Calculated properties

Task: estimate the RPBE//r2SCAN+rVV10 result for a neutral Si atom on Ga's site in clean GaAs(001)-c(4×4)β, strained by +3.0% in its plane (1.35 nm² simulation cell) (remark: r2SCAN+rVV10 missed its lab check).
Answer: ΔE_seg, 9th → 3rd atomic layer (< 0 if favourable) -0.57 eV, ΔE_seg, 9th → 5th atomic layer (< 0 if favourable) -0.14 eV and ΔE_seg, 9th → 7th atomic layer (< 0 if favourable) 0.00 eV